Within r2SCAN+rVV10, cubic PrCd (110) on top of orthorhombic Ag2SiO3 (001) is found to have a shortest distance across of 2.26 Å and an interface dipole of -1.51 eV. cubic YRh2 (111) on top of trigonal La2O3 (0001) was studied in r2SCAN+rVV10, where its shortest distance across equals 2.11 Å and its interface dipole equals 0.786 eV. Within r2SCAN+rVV10, cubic Cu (111) on top of rhombohedral ZnGeO3 (0001) is found to have a shortest distance across of 2.33 Å and an interface dipole of 0.437 eV. Within r2SCAN+rVV10, cubic Al (111) on top of rhombohedral RbSmO2 (10-14), coincidence cell 4 is found to have a shortest distance across of 1.80 Å and an interface dipole of 2.84 eV. Fm-3m Al(110) on Pm-3m Ca3SnO(110) was studied in r2SCAN+rVV10, where its shortest distance across equals 2.65 Å and its interface dipole equals 1.89 eV. Within r2SCAN+rVV10, monoclinic TiO (001) on top of hexagonal CuAlO2 (11-20) is found to have a shortest distance across of 1.85 Å and an interface dipole of -0.447 eV. Im-3m W(110) on I222 Ag2BaSnS4(010) was studied in r2SCAN+rVV10, where its shortest distance across equals 2.41 Å and its interface dipole equals -0.0268 eV. trigonal Ta2C (0001) on top of tetragonal HgI2 (001) was studied in r2SCAN+rVV10, where its shortest distance across equals 2.77 Å and its interface dipole equals 0.481 eV. Pm-3m SrMg(111) on I41/a SrAu2O4(100) was studied in r2SCAN+rVV10, where its shortest distance across equals 1.95 Å and its interface dipole equals -2.02 eV. Within r2SCAN+rVV10, tetragonal CoPt (100) on top of monoclinic Sc2Si2O7 (110) is found to have a shortest distance across of 2.02 Å and an interface dipole of 0.471 eV. Within r2SCAN+rVV10, Fm-3m Rh(110) on R-3m NaInSe2(10-14) is found to have a shortest distance across of 2.40 Å and an interface dipole of 0.420 eV. rhombohedral Bi (0001) on top of tetragonal BiOCl (001) was studied in r2SCAN+rVV10, where its shortest distance across equals 3.54 Å and its interface dipole equals -0.495 eV. tetragonal W5Si3 (100) on top of orthorhombic MgSiN2 (100), coincidence cell 2 was studied in r2SCAN+rVV10, where its shortest distance across equals 1.85 Å and its interface dipole equals 0.613 eV. cubic Al (100) on top of orthorhombic BaGeO3 (001) was studied in r2SCAN+rVV10, where its shortest distance across equals 1.86 Å and its interface dipole equals 2.58 eV. Within r2SCAN+rVV10, cubic Cu (111) on top of cubic C (111) is found to have a shortest distance across of 2.03 Å. Within r2SCAN+rVV10, cubic DyH2 (110) on top of hexagonal GaN (11-20), coincidence cell 3 is found to have a shortest distance across of 1.71 Å and an interface dipole of -2.38 eV. tetragonal NbAs (103) on top of hexagonal BaAgP (11-20) was studied in r2SCAN+rVV10, where its shortest distance across equals 2.34 Å and its interface dipole equals 1.97 eV. hexagonal AuSn (10-10) on top of orthorhombic BiCuS2 (001) was studied in r2SCAN+rVV10, where its shortest distance across equals 2.55 Å and its interface dipole equals -0.446 eV. cubic VTc (111) on top of monoclinic GdNbO4 (010) was studied in r2SCAN+rVV10, where its shortest distance across equals 1.82 Å and its interface dipole equals 0.115 eV. Within r2SCAN+rVV10, Pnma Ni3B(010) on F-43m GaN(110) is found to have a shortest distance across of 1.83 Å and an interface dipole of 0.0907 eV. cubic NbN (100) on top of rhombohedral B6P (10-11) was studied in r2SCAN+rVV10, where its shortest distance across equals 2.37 Å and its interface dipole equals -2.42 eV. cubic Al (110) on top of monoclinic CaGa4O7 (110) was studied in r2SCAN+rVV10, where its shortest distance across equals 1.79 Å and its interface dipole equals 0.582 eV. Within r2SCAN+rVV10, hexagonal SrPd5 (10-10) on top of tetragonal AgGaSe2 (110) is found to have a shortest distance across of 2.37 Å and an interface dipole of 0.397 eV. Within r2SCAN+rVV10, cubic K (111) on top of orthorhombic Cu3PSe4 (010) is found to have a shortest distance across of 3.07 Å and an interface dipole of -2.12 eV. I23 Bi12GeO20(100) on P3221 SiO2(01-11) was studied in r2SCAN+rVV10, where its shortest distance across equals 1.62 Å. cubic NdZn (100) on top of tetragonal Zr3GeO8 (001) was studied in r2SCAN+rVV10, where its shortest distance across equals 2.37 Å and its interface dipole equals -0.309 eV. hexagonal TaSi2 (0001) on top of tetragonal LaCuOS (102), coincidence cell 3 was studied in r2SCAN+rVV10, where its shortest distance across equals 1.97 Å and its interface dipole equals 0.928 eV. Fm-3m Co2FeGa(100) on P4mm BaTiO3(100), fit 2 was studied in r2SCAN+rVV10, where its shortest distance across equals 1.87 Å and its interface dipole equals -0.332 eV. tetragonal TiAl (101) on top of tetragonal Bi2MgO6 (101) was studied in r2SCAN+rVV10, where its shortest distance across equals 1.78 Å and its interface dipole equals -1.81 eV. tetragonal BaTe3 (001) on top of cubic GaAs (100) was studied in r2SCAN+rVV10, where its shortest distance across equals 2.59 Å. P63/mmc Pr(0001) on Fd-3m MgAl2O4(111) was studied in r2SCAN+rVV10, where its shortest distance across equals 2.38 Å. Within r2SCAN+rVV10, hexagonal LiPd (0001) on top of hexagonal K3Sb (0001) is found to have a shortest distance across of 2.84 Å and an interface dipole of 2.98 eV.